DFT results

amorphous InGaZnO4 of low density (4.75 g/cm³), O atom (bonded to 1 In, 1 Ga and 1 Zn; 3.86 Å from the defect) at an O vacancy (charge +2; the missing O was bonded to 1 In, 1 Ga and 1 Zn; nearest metals Zn at 2.3 Å, In at 3.3 Å, Ga at 3.3 Å and In at 3.6 Å) by LAK on r2SCAN geometries (remark: such values missed their lab check; a learned potential made the glass) => ¹⁷O NMR quadrupolar coupling parameter C_Q -5.76 MHz